## Ti(OtBu)4 adsorbed on α-cristobalite SiO2(101) with 4.9 single silanols per nm², coverage 0.61 per nm², intact
r2SCAN+rVV10 results
min. d(H···O), H-bond with surface O-H as the donor: 1.68 Å
largest Δd(Ti-O) on adsorption: 0.036 Å
largest Δd(C-O) on adsorption: 0.035 Å